How well do first-principles methods describe Gd3SnC (Pm-3m)?

Lattice constant a: calculated: PBE 4.948 Å; PBEsol 4.879 Å | measured: 4.93 Å (cubic antiperovskite)